Calculated properties

At the BEEF-vdW level, SrAu₂O₂ (I4₁/amd) shows a hole mass (harmonic mean over directions) of 0.447 m_e. At the r2SCAN level, CaGa2B2O7 (R32) (remark: doubtful) shows a hole mass (harmonic mean over directions) of 6.981 m_e. According to PBEsol, RaMgBiH (P3m1) has a hole mass (harmonic mean over directions) of 0.686 m_e, a shear modulus (Hill average) of 22.30 GPa, a Young's modulus (Hill average) of 54.44 GPa, an elastic constant C11 of 77.50 GPa and an elastic constant C12 of 25.23 GPa. At the r²SCAN+D4 level, AgCuF₆ (R3̄) shows a hole mass (harmonic mean over directions) of 1.492 m_e and a largest spin moment on one atom of 1.077 μB. At the HISS level, ordered AlP₀.₅As₀.₂₅Sb₀.₂₅ (Pmm2) shows a hole mass (harmonic mean over directions) of 0.355 m_e, a shear modulus (Hill average) of 47.41 GPa, a Young's modulus (Hill average) of 119.0 GPa, a highest zone-centre vibration of the computed cell of 418.3 cm⁻¹, a Poisson's ratio (Hill average) of 0.256 and a Vickers hardness (empirical estimate) of 7.159 GPa. At the LDA level, Li4NCl (R-3m) (+1% biaxial strain in the (0001) plane, other dimensions held) (remark: doubtful) shows a hole mass (harmonic mean over directions) of 0.957 m_e. According to r2SCAN, ordered Hf₀.₇₅Ti₀.₂₅RhP (P4̄3m) has a hole mass (harmonic mean over directions) of 0.358 m_e. At the PBEsol level, AgInC₄P₂N₂ (Cmm2) shows a hole mass (harmonic mean over directions) of 2.099 m_e. According to r2SCAN, InAlS₃ (R3c) has a hole mass (harmonic mean over directions) of 0.693 m_e. At the r²SCAN+rVV10 level, ordered Mg₀.₂₅Cd₀.₇₅S₀.₂₅Se₀.₇₅ (R3m) shows a hole mass (harmonic mean over directions) of 0.354 m_e. According to AK13, ordered In₀.₆Ga₀.₄P (I4̄m2) has a hole mass (harmonic mean over directions) of 0.285 m_e. At the r²SCAN+rVV10 level, ordered Li₀.₂₅Na₀.₇₅I (I4̄2m) shows a hole mass (harmonic mean over directions) of 1.220 m_e. At the AK13 level, Ba₂AgN (R3m) shows a hole mass (harmonic mean over directions) of 0.717 m_e. According to r2SCAN, Al₂S₂Se (Cc) has a hole mass (harmonic mean over directions) of 1.645 m_e. According to r2SCAN, Ba₂Bi₂O₂Te₂S (C2/m) (remark: doubtful) has a hole mass (harmonic mean over directions) of 0.426 m_e. At the r2SCAN level, K₂Mg₂SbBi (P4mm) (remark: doubtful) shows a hole mass (harmonic mean over directions) of 0.524 m_e. At the LDA+SOC level, CdHfN2 (P3m1) shows a hole mass (harmonic mean over directions) of 0.352 m_e. At the LDA level, GeSi9 (R3m) shows a hole mass (harmonic mean over directions) of 0.203 m_e. At the rVV10 level, ZrPt₂S₅Se (P3m1) (remark: doubtful: the gap is so narrow that the bands may be inverted) shows a hole mass (harmonic mean over directions) of 0.806 m_e. At the HISS level, CaGa₂Se₄ (P4̄2m) (remark: doubtful) shows a hole mass (harmonic mean over directions) of 1.027 m_e. At the rVV10 level, ordered In₀.₅Ga₀.₅At₃ (C2) (remark: doubtful: the gap is so narrow that the bands may be inverted) shows a hole mass (harmonic mean over directions) of 0.972 m_e. At the LDA level, Ga₃Al₃P₂As₄ (P3m1) shows a hole mass (harmonic mean over directions) of 0.206 m_e. According to LDA, Sr3Sc2O5Te (P4/mmm) (remark: doubtful) has a hole mass (harmonic mean over directions) of 0.637 m_e. At the r²SCAN+D3(BJ) level, Rb₂SrOsO₆ (Fm3̄m) (remark: doubtful) shows a hole mass (harmonic mean over directions) of 2.925 m_e.